Computed values

* gas-phase dissociative ionization e⁻ + BH(OMe) → B(OMe) + H⁺ + 2 e⁻: CCSD(T)//ωB97X-D3(BJ) (remark: not checked against measurements) thermochemical threshold at 0 K 15.88 eV
* gas-phase DI channel e⁻ + WO(NH2) → 2e⁻ + W(NH2)⁺ + O: PBE0-D3(BJ)//ωB97X-D3(BJ) (remark: not checked against measurements) thermochemical threshold at 0 K 14.04 eV
* the gas-phase dissociative electron attachment e⁻ + SiMe(NMe2)2 → SiMe(NMe2) + NMe2⁻: r²SCAN-D4//ωB97X-D3(BJ) (remark: not checked against measurements) thermochemical threshold at 0 K 1.86 eV
* the gas-phase dissociative electron attachment e⁻ + C3H8 → C2H5⁻ + CH3, parent molecule: propane: CCSD(T)//ωB97X-D3(BJ) (remark: not checked against measurements) thermochemical threshold at 0 K 3.96 eV
* the gas-phase dissociative ionization e⁻ + SiFClBr2 → SiFBr2⁺ + Cl + 2 e⁻: r²SCAN-D4//ωB97X-D3(BJ) (remark: not checked against measurements) thermochemical threshold at 0 K 12.59 eV
* gas-phase dissociative attachment (e + AlCl3(CO) → CO + AlCl3⁻): PBE0-D3(BJ)//ωB97X-D3(BJ) (remark: not checked against measurements) thermochemical threshold at 0 K -0.89 eV
* I-loss channel forming Ru(CO)3⁻ in DEA to gaseous RuI(CO)3: r²SCAN-D4//ωB97X-D3(BJ) (remark: not checked against measurements) thermochemical threshold at 0 K 0.48 eV
* the gas-phase dissociative ionization e⁻ + Si(OH)(OEt) → Si(OEt)⁺ + OH + 2 e⁻: CCSD(T)//ωB97X-D3(BJ) (remark: not checked against measurements) thermochemical threshold at 0 K 11.42 eV
* gas-phase DEA reaction PtI2 + e⁻ → PtI + I⁻: CCSD(T)//ωB97X-D3(BJ) (remark: not checked against measurements) thermochemical threshold at 0 K -0.37 eV
* electron-induced heterolytic cleavage MoO2Cl → MoOCl⁺ + O⁻ in the gas phase: PBE0-D3(BJ)//ωB97X-D3(BJ) (remark: not checked against measurements) thermochemical threshold at 0 K 12.98 eV
* gas-phase DEA reaction SnH3I + e⁻ → SnH3 + I⁻: ωB97M-V//ωB97X-D3(BJ) (remark: not checked against measurements) thermochemical threshold at 0 K -0.24 eV
* the gas-phase dissociative electron attachment e⁻ + IrO2H2 → IrO2H⁻ + H: PBE0-D3(BJ)//ωB97X-D3(BJ) (remark: not checked against measurements) thermochemical threshold at 0 K -0.05 eV
* the gas-phase dissociative ionization e⁻ + GeCl2I2 → GeClI2 + Cl⁺ + 2 e⁻: CCSD(T)//ωB97X-D3(BJ) (remark: not checked against measurements) thermochemical threshold at 0 K 16.50 eV
* dissociative electron capture by SbBr yielding Sb⁻ + Br in the gas phase: B2GP-PLYP-D3(BJ)//ωB97X-D3(BJ) (remark: not checked against measurements) thermochemical threshold at 0 K 1.64 eV
* gas-phase dissociative ionization e⁻ + NHSiMe3 → (CH3)3SiN + H⁺ + 2 e⁻, parent molecule: trimethylsilylaminyl radical: B2GP-PLYP-D3(BJ)//ωB97X-D3(BJ) (remark: not checked against measurements) thermochemical threshold at 0 K 17.60 eV
* WF3Cl2 + F⁺ + 2e⁻ channel in the electron ionization of gas-phase WF4Cl2: ωB97M-V//ωB97X-D3(BJ) (remark: not checked against measurements) thermochemical threshold at 0 K 21.66 eV
* gas-phase FeF2⁺ production via e⁻ + FeF2(CO) → FeF2⁺ + CO + 2e⁻: B2GP-PLYP-D3(BJ)//ωB97X-D3(BJ) (remark: not checked against measurements) thermochemical threshold at 0 K 11.39 eV
* gas-phase dissociative electron attachment e⁻ + GaMe(NiPr2) → Ga(NiPr2) + CH3⁻: ωB97M-V//ωB97X-D3(BJ) (remark: not checked against measurements) thermochemical threshold at 0 K 0.95 eV
* gas-phase dissociative ionization e⁻ + SbH2(iPr) → SbH(iPr) + H⁺ + 2 e⁻: ωB97M-V//ωB97X-D3(BJ) (remark: not checked against measurements) thermochemical threshold at 0 K 16.24 eV
* gas-phase dissociative ionization e⁻ + nPrCOOH → CH3CH2CH2CO2⁺ (as loosely held pieces) + H + 2 e⁻, parent molecule: butyric acid: r²SCAN-D4//ωB97X-D3(BJ) thermochemical threshold at 0 K 10.73 eV
* electron-induced heterolytic cleavage CHF2O → CHF2⁺ + O⁻ in the gas phase, parent molecule: difluoromethoxy radical: PBE0-D3(BJ)//ωB97X-D3(BJ) (remark: not checked against measurements) thermochemical threshold at 0 K 11.67 eV
* gas-phase ion-pair formation e⁻ + In(hfac) → In⁺ + hfac⁻ + e⁻, hfac: hexafluoroacetylacetonato: ωB97M-V//ωB97X-D3(BJ) (remark: not checked against measurements) thermochemical threshold at 0 K 5.99 eV
* gas-phase dissociative ionization e⁻ + GaBr3(NCMe) → GaBr2(NCMe) + Br⁺ + 2 e⁻, NCMe: acetonitrile: ωB97M-V//ωB97X-D3(BJ) (remark: not checked against measurements) thermochemical threshold at 0 K 15.39 eV
* electron-induced dipolar dissociation (DD) of an isolated Li(OH) molecule into Li⁺ and [OH]⁻: PBE0-D3(BJ)//ωB97X-D3(BJ) (remark: not checked against measurements) thermochemical threshold at 0 K 8.09 eV
* the gas-phase dissociative ionization e⁻ + TiF4(SMe2) → TiF4 + Me2S⁺ + 2 e⁻: r²SCAN-D4//ωB97X-D3(BJ) (remark: not checked against measurements) thermochemical threshold at 0 K 8.96 eV
* gas-phase ion-pair formation e⁻ + Ru(EtCp)(CO)2 → Ru(CO)2⁺ + EtCp⁻ + e⁻: ωB97M-V//ωB97X-D3(BJ) (remark: not checked against measurements) thermochemical threshold at 0 K 9.72 eV
* gas-phase ion-pair formation e⁻ + Ir(EtCp)2 → Ir(EtCp)⁺ + EtCp⁻ + e⁻: r²SCAN-D4//ωB97X-D3(BJ) (remark: not checked against measurements) thermochemical threshold at 0 K 9.22 eV
* the gas-phase dissociative ionization e⁻ + GeH(OMe) → Ge(OMe) + H⁺ + 2 e⁻: B2GP-PLYP-D3(BJ)//ωB97X-D3(BJ) (remark: not checked against measurements) thermochemical threshold at 0 K 16.40 eV
* gas-phase dissociative attachment (e + IrCl(PF3) → PF3 + IrCl⁻): r²SCAN-D4//ωB97X-D3(BJ) (remark: not checked against measurements; a ground state's spin is unsure) thermochemical threshold at 0 K 0.67 eV
* MoF4Cl + F⁺ + 2e⁻ channel in the electron ionization of gas-phase MoF5Cl: PBE0-D3(BJ)//ωB97X-D3(BJ) (remark: not checked against measurements) thermochemical threshold at 0 K 20.73 eV
* the gas-phase ion-pair formation e⁻ + NHiPr → iPr⁺ + NH⁻ + e⁻, parent molecule: isopropylaminyl radical: PBE0-D3(BJ)//ωB97X-D3(BJ) (remark: not checked against measurements) thermochemical threshold at 0 K 10.41 eV
* the gas-phase dissociative ionization e⁻ + CrOF2 → CrOF⁺ + F + 2 e⁻: ωB97M-V//ωB97X-D3(BJ) (remark: not checked against measurements) thermochemical threshold at 0 K 14.26 eV